DFT results

Formula	Space group	System	Theory	WF [eV]
Zn2CuPd6(3 0 1) slab	P4_2/mnm	-	r2SCAN	4.91
IrVHf(1 2 1) slab	Imma	-	r2SCAN	4.06
Co2NbB4(1 1 2) slab	Immm	no spin	r2SCAN	4.84
CsCl-type RhMg(1 1 0) slab	-	-	r2SCAN	4.32